First-principles data

- gaseous Al(NCO)3, name: tris(isocyanato)aluminium: binary-encounter-Bethe (BEB) theory on G0W0 levels//ωB97X-D3(BJ) (remark: not checked against measurements) 100 eV total electron ionisation (EI) cross-section 15.6 Å², 200 eV total electron ionisation (EI) cross-section 13.2 Å², 500 eV total electron ionisation (EI) cross-section 8.14 Å², 1000 eV total electron ionisation (EI) cross-section 5.04 Å²
- monoclinic HfO2 (P21/c), Al on Hf's site next to Zr on Hf's site, charge -1, atom: Al with 6 O at 1.85 to 2.11 Å, part of the defect: PBEsol ΔSCF on r2SCAN geometries (remark: such values missed their lab check, which had only other elements) Al 2p core-level shift with respect to Al_Hf in the -1 charge state 0.01 eV
- bare, unpassivated (100) TiN, C atom (bonded to 3 H and N; one of 6 alike) of intact adsorbed HfCp(NMe2)3, coverage 0.86 per nm²: r2SCAN ΔSCF on r2SCAN+rVV10 geometries (remark: not checked against measurements) initial-state part of the C 1s shift (relative to C bonded to 3 H and N in gaseous HfCp(NMe2)3, after adding the adsorbate-free surface's work function) 0.56 eV
- oxygen vacancy in amorphous indium–gallium–zinc oxide (In:Ga:Zn atomic ratio 4:1:1), 174-atom sample no. 4: HISS + transition-state theory with r2SCAN prefactors (remark: a learned potential made the glass; not checked against measurements; corrected for the glass's own relaxation) log10(D [cm²/s]) (q = +2, T = 100 °C) -26.1
- 4H-silicon carbide (#186), lanthanum substituting for carbon (La(C)), 4H polytype, hexagonal (h) C site, charge +2, 1 unpaired electron, La relaxed off the site, no free-carrier scattering, 1e20 defects/cm³, averaged over directions: PBEsol (partly with r2SCAN force constants) + T-matrix and Boltzmann transport (remark: the same calculation in r2SCAN missed its lab check on dopants that give free carriers; leaves out scattering by the defect's spin or reorientation; from a small supercell, whose images affect the defect strongly; sensitive to a small gap between the defect's levels) κL (300 K, defect mass perturbation only) 140 W/(m K)
- CHCC* → CHC* + C* on Hf/N-terminated HfN(100): rev-vdW-DF2 (remark: the barrier may be too low, as DFT didn't follow the whole path; a much lower path may exist) length of the breaking C-C bond at the TS 2.15 Å, absolute value of the transition-state imaginary frequency, frozen slab 171 cm-1, net charge on the adsorbate at the saddle point (Bader partitioning) -1.67 e, zero-point energy correction to the forward activation energy -0.06 eV
- MgO (Fm-3m), Tc on Mg's site, charge 0, spin 1/2, about D4h symmetry, nucleus: Tc with 6 O at 2.15 to 2.21 Å, part of the defect and with the most spin: r2SCAN on HSE06 geometries (remark: not checked against measurements) quadrupole coupling constant CQ of ⁹⁹Tc 44.5 MHz
- gaseous ZnHI, name: hydridoiodozinc: binary-encounter-Bethe (BEB) theory on G0W0 levels//ωB97X-D3(BJ) (remark: not checked against measurements) 10 eV total electron ionisation (EI) cross-section 0.0184 Å², 12 eV total electron ionisation (EI) cross-section 0.939 Å², 15 eV total electron ionisation (EI) cross-section 2.57 Å², 20 eV total electron ionisation (EI) cross-section 4.69 Å², 30 eV total electron ionisation (EI) cross-section 7.26 Å², 50 eV total electron ionisation (EI) cross-section 8.82 Å²
- cubic Y2O3 (Ia-3), Al on Y's site next to a vacancy of O, charge +2, C1 symmetry, local vibrational mode: the 2nd highest of 3, mostly of atoms other than the defect's Al: r2SCAN (remark: the structure may be metastable in r2SCAN; may lie within the host's longitudinal optical band) fraction of the mode's kinetic energy on an O atom 1.83 Å from the defect's Al (larger fraction of 2 such atoms) 0.49, kinetic energy distribution (KED) fraction for the more weakly contributing of 2 O atoms located 1.83 Å from the defect Al 0.19, proportion of the vibrational mode's kinetic energy localised on the aluminum of the defect 0.07, mode kinetic energy fraction on O at 1.82 Å from the defect's Al 0.07, mode kinetic energy fraction on O at 1.86 Å from the defect's Al 0.04, fraction of the mode's kinetic energy on a nearby O atom 0.02
- hexagonal AlCTa2 (#194), rhodium substituting for carbon (Rh(C)): PBEsol on r2SCAN geometries (remark: not checked against measurements; the whole cell distorts, so it may depend on the cell's size) defect formation energy of dissolved Rh, carbon chemical potential from diamond, Rh from its bulk 5.82 eV
- gaseous VH(NHMe)3, name: hydridotris(methylamido)vanadium: ωB97X-D3(BJ) Hirshfeld spin population on each methylamido ligand -0.01
- SiH2Cl on CO-covered, Si-terminated CoSi2(111) (CO coverage 3.6 nm⁻²), 1.12 nm² cell: optB88-vdW//rev-vdW-DF2 (remark: the same calculation in rev-vdW-DF2 missed its lab check on clean surfaces) formation energy relative to SiH4(g), HCl(g) and H2(g) -1.40 eV, change in adsorption energy relative to the clean surface (positive = weaker binding) 0.32 eV
- fluorinated w-ZnO(10-10) (11.9 F/nm²), ligand transfer F* + Al(NMe2)3 → NMe2* + AlF(NMe2)2, which hands NMe2 to a top Zn atom (originally bonded to 4 F and 1 O), 1.34 nm² cell: HSE06-D3(BJ)//r2SCAN+rVV10 (remark: r2SCAN+rVV10 missed its lab check on barriers; a lower path may exist; a more strongly bound state lies off this path; its electronic state is in doubt; the surface is metastable, as it has a lower form) effective activation energy Ea,eff (largest uphill climb from any state to a later one, desorption included) 1.36 eV
- tetragonal Mo2N (dimolybdenum nitride) (#141), iron substituting for nitrogen (Fe(N)): r2SCAN partial charge on iron from Bader analysis -0.66 e, Fe site moment, m(Fe) 0.69 μB, Ω_rel 10.4 Å^3, d_min(Fe-Mo) 2.15 Å
- SiH2I2 adsorbed on the clean Al(111) surface, coverage 0.91 per nm², intact: vdW-DF2 shortest I(adsorbate)-Al(surface) bond length 2.79 Å
- alpha-quartz SiO2 (P3221), Zr on Si's site next to interstitial Li, net spin 1 μB at charge 0 and 0 μB at charge -1: HISS (remark: a lower electronic state was found; one vibration describes it poorly; such barriers missed their lab check, and real ones can be far lower) classical thermal barrier for electron capture from the 1D configuration-coordinate model, starting charge state 0 0.66 eV, activation barrier for capture of an electron at charge 0, Marcus model 0.20 eV, Marcus activation energy for hole capture by the defect in charge state -1 1.23 eV
- reaction TaH2(NH2)Cp2* → TaH(NH2)Cp2* + H* on N-terminated ε-TaN(10-11): harmonic transition-state theory on r2SCAN+rVV10//rev-vdW-DF2 (remark: the same calculation in rev-vdW-DF2 missed its lab check on barriers; an H atom lies under the surface at this top, so a lower path may exist) log₁₀ of the forward rate constant kf (s⁻¹) at 200 °C 4.5, log₁₀ of the forward rate constant kf (s⁻¹) at 300 °C 6.0, log₁₀ of the forward rate constant kf (s⁻¹) at 400 °C 7.0
- amorphous Al2O3 on amorphous SiO2, Al atom (bonded to 4 O at 1.70 to 1.89 Å; 2.9 Å from the defect's centre; 3.2 Å into the amorphous Al2O3 from the interface) at an O vacancy with added 2 H (charge +2; 0.4 Å into the amorphous Al2O3 from the interface) in a stack: r2SCAN ΔSCF on HSE06 geometries (remark: atoms' shifts narrowly missed their lab check; one small model of the interface; includes a wider rearrangement of the stack; the frozen core made Al's shifts 12% off in test molecules) Al 2p core-level shift relative to the same atom in the defect-free structure 2.16 eV
- zinc-blende ZnS (F-43m), Li on Zn's site: HSE06 (remark: a lower state may be missing; a further charge may be stable; not checked against measurements) maximum stable charge state, q_max 1 e, lowest thermodynamically stable charge state -1 e
- intermediate in the gas-phase ligand-exchange reaction IrHF5 + AlH3 → IrH2F4 + AlH2F, quartet, whose only reacting bonds are the old Ir-F and the new Al-F: ωB97X-D3(BJ) d(Ir–F) for the bond broken by the reaction 2.20 Å, Mayer bond order of the Ir–F bond broken in the reaction 0.18, d(Al–H) for the bond broken by the reaction 5.32 Å, Mayer bond order of the Al–H bond broken in the reaction 0.00, Ir-H bond distance (bond that forms during the reaction) 3.85 Å, Mayer bond order for the iridium–hydrogen bond established in the course of the reaction 0.00
- amorphous In-Ga-Zn-O (In:Ga:Zn = 2:1:3), H atom (neighbours In at 1.92 Å (which has 5 O), In at 1.96 Å (4 O); nearest O at 2.67 and 2.75 Å) at interstitial H (charge -1; as H on metal; nearest metals In at 1.9 Å, In at 2.0 Å, In at 3.0 Å, Zn at 3.5 Å and Zn at 3.6 Å): LAK on r2SCAN geometries (remark: such values missed their lab check, which had only other elements; a learned potential made the glass; usually not the lowest form at this charge; includes a lasting rearrangement of the glass) ²H NMR quadrupolar coupling parameter C_Q 0.066 MHz, electric-field-gradient (EFG) asymmetry η 0.04
- TiN(111)/o-Hf0.5Zr0.5O2/TiN(111) capacitor, O atom (bonded to 2 Zr at 1.99 to 2.15 Å and 1 Ti at 2.09 Å; 3.0 Å from the defect's centre; 1.9 Å into the orthorhombic Hf0.5Zr0.5O2 from the electrode's outer plane that the polarization points towards) at interstitial H (1.8 Å into the orthorhombic Hf0.5Zr0.5O2 from the electrode's outer plane that the polarization points towards) in a stack: PBEsol ΔSCF on r2SCAN geometries (remark: atoms' shifts narrowly missed their lab check; one small model of the interface; the stack's own moments are left out; the oxide's binding energies are probably too high) Fermi-level-referenced O 1s binding energy (calibrated with one measured line) 530.75 eV
- amorphous In-Ga-Zn-O (In:Ga:Zn = 1:3:6), Zn atom (bonded to 4 O; 3.09 Å from the defect) at an O vacancy (charge +2; the missing O was bonded to 4 Zn; nearest metals Zn at 2.4 Å, Zn at 2.8 Å, Zn at 3.0 Å, Zn at 3.1 Å and Ga at 3.6 Å): r2SCAN (remark: not checked against measurements; a learned potential made the glass; includes a lasting rearrangement of the glass; without the cell's charged background, about 0.2 eV higher per unit of positive charge; with the core hole its sign may differ) initial-state chemical shift of the Zn 1s binding energy from its mean in the defect-free film 0.57 eV, Zn 1s BE shift (initial state only, same atom, defective minus pristine) 0.27 eV
- reaction [Hg(C3H4N2)(H2O)5]²⁺ ⇌ [Hg(C3H4N2)(OH)(H2O)]⁺ + 3 H2O + H⁺ in aqueous solution, ligand, in any protonation state: imidazole: r2SCAN-D4/SMD//B3LYP-D4 with no outer waters and a literature proton hydration energy (remark: the same calculation in ωB97M-V/SMD missed its lab check; the method's mean absolute error on like measurements is 4.0 log units) −log₁₀ Ka (T = 25 °C) -4.8
- hexagonal AlCTi2 (#194), interstitial helium (He(i)), most stable site, He next to 2 Ti and 3 Al, He taken from He gas: r2SCAN+rVV10 on rescaled r2SCAN geometries (remark: not checked against measurements) solution energy E_sol excluding zero-point energy 2.45 eV, ZPE-corrected solution energy (ZPE from r2SCAN) 2.52 eV
- acac ligand loss from Al(CH3CH(CH2)CH3)2(acac)* to give Al(CH3CH(CH2)CH3)2* and acac* on the Al/Ru termination of RuAl(110), acac: acetylacetonate: harmonic transition-state theory on optB88-vdW//rev-vdW-DF2 (remark: the same calculation in rev-vdW-DF2 missed its lab check on barriers; the barrier may be too low, as DFT didn't follow the whole path; DFT didn't follow the whole path) log₁₀ of the forward rate constant kf (s⁻¹) at 200 °C 3.3, log₁₀ of the forward rate constant kf (s⁻¹) at 300 °C 5.2, log₁₀ of the forward rate constant kf (s⁻¹) at 400 °C 6.6, log10 of the reverse rate coefficient in s⁻¹ per surface site at 300 °C, for unit coverages of the reacting species 7.6, log10 of the reactive sticking probability at 300 °C 0.0
- the gas-phase protolysis GaH2(C2H5) + H2 → GaH3 + C2H6: ωB97M-V//ωB97X-D3(BJ) Eckart tunneling correction factor for the highest transition state at 100 °C 7.1, Eckart tunneling correction factor for the highest transition state at 200 °C 2.8, Eckart tunneling correction factor for the highest transition state at 300 °C 2, Eckart tunneling correction factor for the highest transition state at 400 °C 1.6
- reaction Ir(C2H4)2(acac)* → Ir(CH3C(O)CC(CH3)O)(C2H4)2* + H* on Ir(211) precovered with 6.6 CH3 per nm², 1.82 nm² cell, acac: acetylacetonate: optB88-vdW//rev-vdW-DF2 (remark: the same calculation in rev-vdW-DF2 missed its lab check on clean surfaces' barriers; the barrier may be far too high, as the path may not begin at the reactant's lowest pose; DFT didn't follow the whole path; it binds differently on the clean surface) difference in gas-referenced transition-state energy between the covered and clean surfaces (covered − clean) 3.04 eV
- Si vacancy-3H complex in the near-interface region of SiO2 on strained Si0.75Ge0.25(001) matched to Si, 3.5 Å into the Si0.75Ge0.25 from interface 1: HSE06 (remark: one site in one model; a nearby site is lower; a lower state of another sort isn't counted; not checked against measurements) binding energy (positive if bound) relative to 3 separate atoms of interstitial H 8.3 Å into the Si0.75Ge0.25 (Fermi level at the CBM of Si0.75Ge0.25) 5.24 eV
- cubic TiC (titanium monocarbide) (#225), diffusion of interstitial iron: r2SCAN (remark: not checked against measurements) Em (3D) 1.25 eV, dissolution energy of Fe at the rate-limiting saddle point (reference: bulk iron) 7.17 eV
- ZrO2 (polar orthorhombic Pca2₁) doped with Nd on 6.25% of the cation sublattice and charge-balanced by vacancies on 1.56% of O sites, (001) film at 0% biaxial strain, one quasi-random Zr30Nd2O63 cell, single domain, axis 1 the long one and 3 along the polarization as counted from fluorite: PBEsol (remark: not checked against measurements) out-of-plane d33,f of a substrate-clamped film -4.69 pm/V
- non-crystalline InGaZnO4, Ga atom (neighbours O at 1.80, 1.82, 1.86 and 1.89 Å; nearest metal Zn at 2.90 Å; 3.65 Å from the defect) at interstitial H (charge +1; as a hydroxyl; nearest metals Ga at 2.6 Å, In at 2.7 Å, In at 2.7 Å, Ga at 3.0 Å and Zn at 3.4 Å): r2SCAN (remark: not checked against measurements; a learned potential made the glass; includes a lasting rearrangement of the glass; without the cell's charged background, about 0.2 eV higher per unit of positive charge; with the core hole its sign may differ) initial-state chemical shift of the Ga 1s binding energy from its mean in the defect-free film -0.15 eV, Ga 1s BE shift (initial state only, same atom, defective minus pristine) -0.33 eV